DFT results

formula & case & method & remark & share of sites most stable in charge state +2 [%] & share of sites most stable in charge state 0 [%] \\
\hline
an O vacancy in amorphous SnO2 & 24 sampled sites that can trap electrons, Fermi level at the conduction band minimum & DFT-HSE06 & a learned potential made the glass; not checked against measurements & 92 & 8 \\
V_O defect in amorphous In-Sn-Zn oxide, In/Sn/Zn = 4/1/1 & 21 sites able to capture electrons sampled, E$_F$ − E$_{CBM}$ = 0 & DD-PBE0 & a learned potential made the glass; not checked against measurements & 90 & 10 \\